1. α-Al₂S₃ [P6₁]: HSE06@PBE calculated widest gap near the Fermi level 4.106 eV, calculated gap between filled and empty levels 4.106 eV [measured: band gap = 4.1 eV (α, 300 K)]
2. YAl₂Ge₂ [P3̄m1], neutral aluminum vacancy defect (Vac_Al), calculated in a cell of 30 atoms: PBEsol mean outward shift of the defect site's first shell of neighbours -0.008 Å, largest shift of a host atom 0.161 Å
3. Bi₂O₂S [I4/mmm]: WC calculated widest gap near the Fermi level 0.719 eV, calculated gap between filled and empty levels 0.719 eV
4. MnFeCo2 [Immm], (010) surface, 6.1 Å film: PBE surface energy 2.18 J/m²
5. ordered NiGe₀.₅Si₀.₅(010) [P2₁/m], 5.1 Å thick layer: PBE density of states within about 0.2 eV of the Fermi level 0.539 states/eV per atom
6. SrNi₂Ge₂(100) [I4/mmm], 12.4 Å thick layer: PBE calculated band gap 0.00 eV [measured: bulk SrNi2Ge2 (ThCr2Si2 type, I4/mmm): band gap = 0 eV (a metal, no gap)]
7. ordered Cs₀.₂₅K₀.₇₅Br [Im3̄m]: PBE static permittivity 14.7
8. rutile SnO₂: HSE06@PBE calculated smallest direct gap 2.475 eV [measured: band gap = 3.6 eV (n-type)]